hybrid DFT (HSE06) predicts that Cs<sub>6</sub>AgAu<sub>3</sub>I<sub>2</sub> (C2) has a hole eff. mass (directional harmonic avg.) of 2.343 m₀ and a mixing enthalpy with respect to C2/c Cs<sub>3</sub>Au<sub>2</sub>I and C2/c Cs<sub>3</sub>Ag<sub>2</sub>I of 0.776 meV/atom.

PET-OMat-S (machine-learned potential) predicts that the Zn<sub>3</sub>SSe<sub>2</sub> (010) surface (Cc) (5.9 Å thick layer) has a surface energy γ of 0.38 J/m2.

DFT (r2SCAN) gives a (100) slab of CaInN (about 11 Å thick, orientation given in the ordered crystal's axes, with thallium in place of the outermost indium) a vacuum work function of 3.25 eV.

TM gives PdNiCuIn<sub>2</sub> (P3m1) a D(E) averaged from about 0.2 eV below to about 0.2 eV above E<sub>F</sub> of 0.546 states/eV per atom.

DFT (r2SCAN) gives the neutral Cu<sub>i</sub> defect in Ta<sub>4</sub>CuTe<sub>4</sub>Se<sub>4</sub> (I-4m2) (26-atom host supercell) a max. displacement of host atoms of 0.230 Å.

WC gives the LaNiSb (11-20) surface (P6<sub>3</sub>/mmc) (10.9 Å thick layer) (remark: doubtful: it includes the strain energy of another functional's geometry) a surface energy γ of 1.34 J/m2.

SCAN+rVV10 predicts that P substituting for N (site 2 of 8) in InAl7N8 (Pm) (1 in 16) has a calculated largest spacing between adjacent energy levels near the Fermi level of 2.384 eV and a calculated occupied-unoccupied gap of 2.384 eV.

DFT-PBEsol predicts that the Ti<sub>Lu</sub> defect (site 2 of 3) in YLuO<sub>3</sub> (Cm) (1 out of 6) has a total magnetic moment per cell of 1 Bohr magnetons and a maximum atom-resolved spin moment of 0.669 Bohr magnetons.

DFT-PBEsol predicts that the Mo<sub>Hf</sub> defect (13-fold site) in Hf<sub>3</sub>Cu (P4/mmm) (1 out of 24) has a D(E) averaged from about 0.4 eV below to about 0.4 eV above E<sub>F</sub> of 0.891 states/eV per atom.

DFT (r2SCAN) gives Ti2Ga5 (P4/mbm) a V/N of 16.4 Å^3/atom.

r2SCAN+SOC gives a neutral Rh vacancy in Ta2Nb5Rh (I4/mmm) (32-atom cell, from the pure elements) (remark: doubtful: it includes the strain energy of another functional's geometry) an energy of formation of 4.32 eV.

vdW-DF3-opt1 gives the Ta<sub>3</sub>MoGa<sub>2</sub>C<sub>2</sub> (11-20) surface (P3m1) (4.6 Å thick layer) a vacuum work function of 4.03 eV.

r2SCAN+rVV10 gives the Pb<sub>In</sub> defect in Zr<sub>3</sub>ZnIn<sub>2</sub> (P4/mmm) (1 out of 18) a D(E) averaged from about 0.4 eV below to about 0.4 eV above E<sub>F</sub> of 0.701 states/eV per atom.

DFT (r2SCAN) gives the neutral V<sub>Ag</sub> defect in Ag<sub>2</sub>IrF<sub>6</sub> (P-31m) (27-atom host supercell) (remark: doubtful) an electron spin polarization in an energy window around E<sub>F</sub> of -78.55 %.

DFT (r2SCAN) gives the neutral Fe<sub>Mg</sub> defect in Mg<sub>2</sub>FeO<sub>4</sub> (Fddd) (28-atom host supercell, chemical potentials taken from the elemental phases) (remark: doubtful) an energy of formation of 0.34 eV.

DFT (r2SCAN) predicts that the O<sub>B</sub> defect in Pd<sub>5</sub>Cu<sub>5</sub>B<sub>2</sub> (F-43m) (1 out of 4) has a substitutional energy of 0.27 eV.